formula, symmetry, case, functional, remark, result
clean Al(111) surface, -, "band of the Mo-F stretch of F bonded to Mo (mixed with the Al-F stretch of F bonded to Al and Mo; one mode per cell) at the reacting site after the step MoF6 → MoF5* + F*, cell area 1.1 nm²", r2SCAN+rVV10, such values missed their lab check in r2SCAN+rVV10; the product may have lower forms, harmonic frequency 631 cm⁻¹
hydroxylated alpha-Al2O3 (0001) carrying 15.3 × 10¹⁴ bridging OH/cm², -, "band of the Mo-F stretch of F bonded to Mo (the higher in wavenumber of 2 such; one mode per cell) at the reacting site before the step O-H* + O-MoF5* → (O)2MoF4* + HF (earlier: MoF6 binds at O-H and loses F as HF), cell area 1.4 nm²", PBEsol, "not checked against measurements; rough, from few k-points", "IIR per cell (in-plane, x + y) 67 km/mol"
amorphous indium gallium oxide with an atomic In:Ga ratio of 1:5, -, "O atom (bonded to 3 Ga; 2.66 Å from the defect) at interstitial H (charge -1; as H on metal; nearest metals Ga at 1.5 Å, Ga at 3.0 Å, Ga at 3.0 Å, Ga at 3.2 Å and Ga at 3.3 Å)", LAK on r2SCAN geometries, such values missed their lab check; a learned potential made the glass; usually not the lowest form at this charge, nuclear quadrupole coupling constant C_Q of ¹⁷O 6.87 MHz
tetragonal SrTiO3, I4/mcm, "Au on Ti's site, charge +1, atom: O with 1 Au at 1.98 Å, 1 Ti at 2.01 Å and 4 Sr at 2.58 to 3.00 Å, 2.0 Å from the defect", PBEsol ΔSCF on r2SCAN geometries, such values missed their lab check, O 1s core-level shift relative to the same site in the perfect crystal 0.57 eV; O 1s core-level shift with respect to the site-averaged pristine bulk value 0.57 eV
clean (10-10) surface of AlN, -, "C atom (bonded to 2 H, C and Ga; one of 2 alike) of intact adsorbed GaEt3, at a coverage of 1.08/nm²", r2SCAN on r2SCAN+rVV10 geometries, "at best metastable, as a reacted form is lower", "ground-state q_Bader(C) -0.37 e; Bader charge on C in the core-hole state, including the charge of the hole -1.16 e; Bader electrons gained by the adsorbate upon core-hole creation (overestimates the charge transfer) 0.17; spread of initial-state C 1s binding-energy shifts over like sites (maximum minus minimum) 0.12 eV"
gas-phase ligand-exchange reaction Sn(CH3)4 + AlCl3 → Sn(CH3)3Cl + Al(CH3)Cl2, -, -, transition-state theory with Eckart tunneling on PW6B95-D3(BJ)//ωB97X-D3(BJ), "not checked against measurements; overstated, as the saddle lies below the reactants", log₁₀ of the second-order rate constant (cm³ molecule⁻¹ s⁻¹) in the infinite-pressure limit at 100 °C -14.0; log₁₀ of the second-order rate constant (cm³ molecule⁻¹ s⁻¹) in the infinite-pressure limit at 200 °C -14.2; log₁₀ of the second-order rate constant (cm³ molecule⁻¹ s⁻¹) in the infinite-pressure limit at 300 °C -14.2; log₁₀ of the second-order rate constant (cm³ molecule⁻¹ s⁻¹) in the infinite-pressure limit at 400 °C -14.2
H diffusion along the coincidence interface of Ir(111) with two sheets of graphene, -, "matched at 13:16 surface cells, rotated by 13.9°, graphene strained by -0.5% and -0.5%", RPBE+D4, the same calculation in r2SCAN missed its lab check; an idealized interface, "activation enthalpy of diffusion in the [-101] direction, including any defect formation enthalpy 0.09 eV; activation enthalpy of diffusion in the [1-21] direction, including any defect formation enthalpy 0.09 eV; activation energy in the easiest direction minus the bulk value -0.35 eV; activation energy of the triple product sδD_gb minus that of bulk diffusion (easiest direction) -1.68 eV"
H impurity at the coincidence interface of (111)-oriented Cu and (110)-oriented Mo, -, "interfacial solute density of one atom per 1.11 nm², 10:8 surface cells in coincidence at 5.3°, molybdenum layer strained by 0.3% and -1.7%", r2SCAN, "not checked against measurements; an idealized interface, with no sites tried inside the Mo", "ΔE_seg for the lowest-energy segregation site, bulk Cu interstitial reference (negative = attractive) -0.42 eV"
cubic magnesium aluminate (MgAl2O4), "Fd-3m, cubic", "spinel, [110] tension, all other stress components relaxed", r2SCAN, past the first instability in r2SCAN, interatomic distance of the most elongated Mg-O neighbor pair at 32.5% strain in tension 2.448 Å; interatomic distance of the most elongated Mg-O neighbor pair at 35% strain in tension 2.510 Å; interatomic distance of the most elongated Mg-O neighbor pair at 37.5% strain in tension 2.572 Å; interatomic distance of the most elongated Mg-O neighbor pair at 40% strain in tension 2.634 Å
dissociation of Mo(NH3)P(PF3)* into MoP(PF3)* and NH3* on Mo/N-terminated β-Mo2N(001), -, -, rev-vdW-DF2, -, "Mo–N distance in the transition state, breaking bond 2.85 Å; ν‡ (magnitude of the imaginary frequency, fixed slab) 225 cm⁻¹; net adsorbate charge at the transition state from Bader analysis -0.86 e; zero-point vibrational energy correction to the forward reaction barrier -0.06 eV"
amorphous Ga-Zn oxide (Ga:Zn = 1:2), -, "Zn atom (with a share of the trapped electrons; neighbours O at 1.97, 2.06 and 2.23 Å; nearest metal Ga at 2.57 Å; 3.48 Å from the defect) at an O vacancy holding one H (charge -1; as H on metal; the missing O was bonded to 1 Ga and 3 Zn; nearest metals Zn at 1.8 Å, Zn at 1.9 Å, Ga at 2.3 Å, Zn at 2.4 Å and Zn at 3.3 Å)", HSE06 ΔSCF on r2SCAN geometries, "not checked against measurements; a learned potential made the glass; metals trap two of the electrons, and in HSE06 such forms are almost never as stable as charge +1; includes a lasting rearrangement of the glass; without the cell's charged background, about 0.2 eV higher per unit of positive charge", Zn 2p core-level binding energy shift relative to the Zn average in the defect-free film 0.15 eV
amorphous Si3N4 with 4.3 F and 4.3 NH per nm², -, "band of the antisymmetric Si-N stretch of NH bonded to two Si (one mode per cell), cell area 1.2 nm²", r2SCAN+rVV10, "one small patch, and a learned potential made the glass", ⟨d⟩ of the stretching bonds 1.685 Å; Cartesian interatomic force constant along the bond 23.5 eV/Å²; relative contribution of the named vibration to the band 78 %
"MFM capacitor at V = 0 (film: Pca21 Hf0.5Zr0.5O2 (001), both electrodes: W (110))", -, "8 cation planes thick, ordered alloy, bcc W strained to fit the film, abrupt single-domain model, polarization counted from cubic fluorite, polarized from bottom to top, with one O moved from the film's outermost layer into the electrode at the bottom interface, one per 79 Å², neutral cell, planes counted from the interface that the polarization points away from", r2SCAN+rVV10, not checked against measurements, N(EF) in cation plane 2 0.0076 per eV per cation; N(EF) in cation plane 3 0.00040 per eV per cation; N(EF) in cation plane 5 5.1e-05 per eV per cation
diamond cubic Si, Fd-3m, "Au on Si's site next to interstitial H, in its lowest form at each charge", r2SCAN, -, "algebraically smallest eigenvalue of Pij, the elastic dipole tensor, in the +1 charge state with EF at the valence-band edge (positive if the crystal expands) -3.7 eV; median eigenvalue of Pij for q = +1 and EF = Ev (positive = lattice expansion) 3.9 eV; elastic dipole tensor, max. principal value (q = +1, EF at VBM, > 0 for expansion) 11.5 eV"
amorphous gallium zinc oxide with an atomic Ga:Zn ratio of 2:1, -, "O atom (neighbours Ga at 1.76 Å (which has 4 O), Ga at 1.77 Å (4 O); 3.58 Å from the defect) at an O vacancy (charge +2; the missing O was bonded to 3 Ga and 1 Zn; nearest metals Ga at 2.4 Å, Ga at 2.4 Å, Ga at 2.5 Å, Zn at 2.7 Å and Zn at 3.0 Å), broadening of 1 eV, energy axis shifted so the ZnO peak matches experiment", r2SCAN with half a core hole, such values missed their lab check; a learned potential made the glass; includes a lasting rearrangement of the glass, oxygen K-edge photoabsorption onset (defined by σ reaching 0.25 Mb) 531.65 eV; O K-edge XAS centroid (528–548 eV) 538.94 eV; O K-edge XANES peak energy (peak 1 of 3) 534.5 eV; energy of the 2nd of 3 maxima in the oxygen K-edge X-ray absorption spectrum 538.6 eV; O K-edge XANES peak position (peak 3 of 3) 545.9 eV
amorphous indium zinc oxide with an atomic In:Zn ratio of 5:1, -, "In atom (bonded to 6 O at 2.10 to 2.33 Å), quenched structure 7, no defects", LAK on r2SCAN geometries, "such values missed their lab check, which had only other elements; a learned potential made the glass", ¹¹⁵In quadrupolar coupling constant C_Q -164 MHz
3C-SiC, F-43m, "Ir on Si's site, 3C polytype, charge 0, spin 1/2, about Cs symmetry, nucleus: Si with 4 C at 1.88 to 1.91 Å, 3.1 Å from the atom with the most spin", r2SCAN on HSE06 geometries, probably depends on the cell's size, site spin magnetisation (Voronoi-cell integration) 0.008 electrons
adatom of phosphorus on the (100)-oriented iridium surface, -, "1.7 P atoms per nm², energetically preferred site", BEEF-vdW on rescaled rev-vdW-DF2 geometries, "the same calculation in rev-vdW-DF2 missed its lab check on pure metals; the real surface reconstructs, unlike this one; not fully relaxed", P adsorbate formation energy relative to PH3(g) less 3/2 H2(g) (negative means exothermic) -2.88 eV
amorphous gallium zinc oxide with an atomic Ga:Zn ratio of 5:1, -, "O atom (bonded to 3 Ga; 3.56 Å from the defect) at interstitial H (charge +1; as a hydroxyl; nearest metals Ga at 2.4 Å, Ga at 2.5 Å, Ga at 2.9 Å, Ga at 3.1 Å and Zn at 3.3 Å)", HSE06 on r2SCAN geometries, such values missed their lab check; a learned potential made the glass, nuclear quadrupole coupling constant C_Q of ¹⁷O 5.42 MHz
an N vacancy near the interface of Si3N4 on GaN(1-100), -, "3.4 Å into the GaN from interface 2, at a site bonded to 4 Ga", HSE06, one site in one model; this method missed its lab check, "69Ga isotropic hyperfine interaction at the main spin-bearing atom, charge state 0 1197.0 MHz"
vapor-phase exchange reaction of Si(OCH3)4 with SiH3N(CH3)2 yielding Si(N(CH3)2)(OCH3)3 and SiH3OCH3, -, -, transition-state theory with Eckart tunneling on PBE0-D3(BJ)//ωB97X-D3(BJ), not checked against measurements, log₁₀ of the second-order rate constant (cm³ molecule⁻¹ s⁻¹) in the infinite-pressure limit at 100 °C -24.1; log₁₀ of the second-order rate constant (cm³ molecule⁻¹ s⁻¹) in the infinite-pressure limit at 200 °C -22.6; log₁₀ of the second-order rate constant (cm³ molecule⁻¹ s⁻¹) in the infinite-pressure limit at 300 °C -21.6; log₁₀ of the second-order rate constant (cm³ molecule⁻¹ s⁻¹) in the infinite-pressure limit at 400 °C -20.9
"aqueous conversion of [Ce(H2PO2)(H2O)7]²⁺ (dodecahedral, doublet, ligand bound by 1 O) to [Ce(H2PO2)(H2O)8]²⁺ (capped square antiprismatic, doublet, ligand bound by 1 O)", -, "balanced by liquid water; ligand, in any protonation state: hypophosphite", PBE0-D3(BJ)/SMD//B3LYP-D4 with no outer waters, not checked against measurements, change in standard Gibbs free energy at 25 °C 4.4 kJ mol⁻¹
the gas-phase dissociative electron attachment e⁻ + HfF4(C2H4) → HfF4⁻ + C2H4, -, -, CCSD(T)//ωB97X-D3(BJ), not checked against measurements, thermochemical threshold Eth(0 K) -0.08 eV
an N vacancy with added 2 H near the interface of SiO2 on the polar faces of GaN, -, "1.3 Å into the GaN from interface 1, the Ga face, (0001), of GaN against SiO2", HSE06, one site in one model; the passivant doesn't stay bonded at the defect; the defect moves or rebonds away from this site; its depth differs with its charge, "total spin moment in charge state +2 1 μ_B; Hirshfeld spin moment of the Ga atom carrying the most spin, charge state +2 0.50 μ_B"